HSE06 hybrid DFT run on 4H-SiC (P63mc), B on C's site next to B on C's site, 4H polytype, charge +1, spin 1/2, on the quasi-cubic site of C and the quasi-cubic site of C, about C1 symmetry, nucleus: Si with 3 C at 1.88 to 1.89 Å and 1 B at 1.97 Å, 1.97 Å from the atom with the most spin (remark: probably depends on the cell's size; the isotropic part lacks core polarization) finished: weakest principal silicon-29 hyperfine coupling = 1.37 MHz, middle principal silicon-29 HFC value by magnitude = 21.5 MHz, ²⁹Si HF tensor principal value A_ii (largest in magnitude) = 22.3 MHz